{"formula": "Al5Pd2Pt8Sc5", "sg": "I4/m, #87", "xc": "PBE", "net moment [μB/atom]": 0.00}